DFT results

Task: estimate the HSE result for a V_O^0 center (site 1 of 3) in Sr2TiPbO6 (P21/c) (40-atom cell, from the pure elements).
Answer: energy of formation 2.19 eV

Task: estimate the TM result for a C_i^0 center in SrLaAg2Ge2 (P-3m1) (24-atom cell, from the pure elements) (remark: doubtful: it includes the strain energy of another functional's geometry).
Answer: energy of formation 1.74 eV

Q: What does HSE give for an In_Sc^0 center (site 1 of 2) in Y3Sc2In2N7 (R3m) (42-atom cell, from the pure elements) (remark: doubtful: it includes the strain energy of another functional's geometry)?
A: The energy of formation is 4.52 eV.

Task: estimate the r2SCAN+rVV10 result for a V_Al^0 center (next to 10 Al) in LaPdAl11 (P-1) (26-atom cell, from the pure elements).
Answer: energy of formation 0.35 eV

Task: estimate the r²SCAN result for a V_Al^0 center in In2GaAl2N5 (I-4m2) (50-atom cell, from the pure elements).
Answer: energy of formation 9.12 eV

Task: estimate the PET-OMAD-S (machine-learned potential) result for a V_Y^0 center (3-fold site) in Y5Pd2Ag (Fmmm) (32-atom cell, from the pure elements).
Answer: energy of formation 1.79 eV

Task: estimate the optB88-vdW result for a neutral Ru-on-Zr antisite (7-fold site) in Zr5RuSb3 (P63/mcm) (36-atom cell, from the pure elements) (remark: doubtful: it includes the strain energy of another functional's geometry).
Answer: energy of formation 1.33 eV

Q: What does PET-OMat-S (machine-learned potential) give for an Ir_Cu^0 center in Mg2IrCu3 (R-3m) (24-atom cell, from the pure elements)?
A: The energy of formation is 0.14 eV.

Task: estimate the r²SCAN result for a B_i^0 center in Hf3ZrIn3 (P63/m) (28-atom cell, from the pure elements).
Answer: energy of formation -1.42 eV

Task: estimate the MACE-MPA-0 (machine-learned potential) result for a V_N^0 center (next to 5 Ti and 1 Zr) in ZrTi3N2 (Amm2) (24-atom cell, from the pure elements).
Answer: energy of formation 4.06 eV

Task: estimate the r²SCAN result for a S_i^0 center in BaMgSiS4 (P21/m) (28-atom cell, from the pure elements).
Answer: energy of formation 0.41 eV

Task: estimate the r2SCAN+rVV10 result for a V_Cr^0 center (site 1 of 2) in Cr4BiSe8 (R-3m) (26-atom cell, from the pure elements) (remark: doubtful: it includes the strain energy of another functional's geometry).
Answer: energy of formation 1.95 eV